Simulation summary

Q: What does MS0 give for the (110) surface of Zr2Pt2GaBi (I-42d) (11.2 Å film) (remark: doubtful: it includes the strain energy of another functional's geometry)?
A: The γ_surf is 1.73 J/m^2.

Task: estimate the DFT (PBEsol) result for the (11-20) surface plane of GaNiMgSr (R3m) (film 8.5 angstroms in thickness).
Answer: γ_surf 0.93 J/m^2

Task: estimate the PET-MAD-S 1.6 (machine-learned potential) result for the (101) surface of ThNCl (P4/nmm) (10.5 Å film) (remark: doubtful: the cell's symmetry or starting geometry may have kept it from a lower structure).
Answer: γ_surf 1.14 J/m^2

Task: estimate the DFT (r2SCAN) result for the (111) surface of MgPt3 (Pm-3m) (6.8 Å film).
Answer: γ_surf 1.67 J/m^2

Q: What does DFT (PBEsol) give for the (100) surface plane of ordered PbSe0.4Te0.6 (I4/mmm) (film 8.9 angstroms in thickness)?
A: The γ_surf is 0.30 J/m^2.

Task: estimate the rev-vdW-DF2 result for the (100) surface plane of Pd4PtNb (Cmmm) (film 5.9 angstroms in thickness) (remark: doubtful: it includes the strain energy of another functional's geometry).
Answer: γ_surf 2.23 J/m^2

Task: estimate the r2SCAN+D3(BJ)-ATM result for the (10-10) surface of TiCu2 (P6/mmm) (3.6 Å film).
Answer: γ_surf 2.53 J/m^2

Q: What does hybrid DFT (HSE06) give for the (10-10) surface plane of Ga3NiIr2Ti3 (P-62m) (film 12.3 angstroms in thickness) (remark: doubtful: it includes the strain energy of another functional's geometry)?
A: The γ_surf is 2.65 J/m^2.

Task: estimate the PET-OMat-S (machine-learned potential) result for the (11-20) surface plane of SnPb2Mg2S5 (R3m) (film 5.9 angstroms in thickness).
Answer: γ_surf 0.49 J/m^2

Q: What does DFT (r2SCAN) give for the (110) surface of Ta5W3 (P4/mmm) (6.8 Å film)?
A: The γ_surf is 2.96 J/m^2.

Task: estimate the vdW-DF3-opt2 result for the (0001) surface plane of In2Hf6N (P-3m1) (film 20.4 angstroms in thickness) (remark: doubtful: it includes the strain energy of another functional's geometry).
Answer: γ_surf 1.95 J/m^2

Q: What does hybrid DFT (HSE06) give for the (100) surface plane of TiZr2N (Immm) (film 4.9 angstroms in thickness) (remark: doubtful: it includes the strain energy of another functional's geometry)?
A: The γ_surf is 2.29 J/m^2.

Q: What does DFT (PBEsol) give for the (100) surface of TaMo (P4/nmm) (4.8 Å film)?
A: The γ_surf is 3.52 J/m^2.

Q: What does hybrid DFT (HSE06) give for the (010) surface plane of LaTeO4F (C2/m) (film 7.6 angstroms in thickness)?
A: The γ_surf is 0.33 J/m^2.

Task: estimate the DFT (PBEsol) result for the (10-10) surface plane of PtSc6Se2 (P-62m) (film 12.9 angstroms in thickness).
Answer: γ_surf 0.85 J/m^2

Task: estimate the hybrid DFT (HSE06) result for the (100) surface plane of AuPd (Pmma) (film 4.7 angstroms in thickness) (remark: doubtful: it includes the strain energy of another functional's geometry).
Answer: γ_surf 1.09 J/m^2

Task: estimate the EAM (force field) result for the (110) surface plane of CuAg3 (P4/mmm) (film 4.0 angstroms in thickness).
Answer: γ_surf 1.01 J/m^2

Q: What does SCAN+rVV10 give for the (11-20) surface plane of Al2In3N4As (R3m) (film 7.0 angstroms in thickness) (remark: doubtful: it includes the strain energy of another functional's geometry)?
A: The γ_surf is 1.10 J/m^2.

Task: estimate the hybrid DFT (HSE06) result for the (11-20) surface plane of NaF3 (R-3m) (film 7.4 angstroms in thickness).
Answer: γ_surf 0.23 J/m^2

Q: What does PET-OMat-S (machine-learned potential) give for the (101) surface of Zr2Co2Sn (P4/mbm) (11.9 Å film)?
A: The γ_surf is 1.56 J/m^2.

Task: estimate the PBEsol+SOC result for the (001) surface plane of Pd4PtTa2 (C2/m) (film 12.6 angstroms in thickness).
Answer: γ_surf 2.66 J/m^2

Task: estimate the MACE-MPA-0 (machine-learned potential) result for the (110) surface plane of PtCuSb (Cmce) (film 9.8 angstroms in thickness).
Answer: γ_surf 0.86 J/m^2

Task: estimate the DFT (PBEsol) result for the (100) surface of ScPd7As2 (I4/mmm) (8.0 Å film).
Answer: γ_surf 1.43 J/m^2

Task: estimate the DFT (PBEsol) result for the (100) surface plane of ordered In0.6Al0.4Sb (Imm2) (film 4.5 angstroms in thickness).
Answer: γ_surf 0.44 J/m^2